Computed values

Formula	Case	Method	Remark	⁴⁷Ti hyperfine matrix eigenvalue with the smallest absolute value [MHz]	⁴⁷Ti hyperfine matrix eigenvalue with the second-largest absolute value [MHz]	Principal value of A(⁴⁷Ti) with the largest magnitude [MHz]	Core spin-polarisation contribution to the ⁴⁷Ti Fermi contact term [MHz]
anatase (O2Ti)	Fe_Ti defect, charge +2, spin 2, about Cs symmetry, nucleus: Ti with 6 O at 1.89 to 2.03 Å, 3.02 Å from the atom with the most spin	HSE06 hybrid DFT	hardly checked against measurements for such a metal; a lower, rearranged state exists	-1.07	-1.25	-1.84	0.02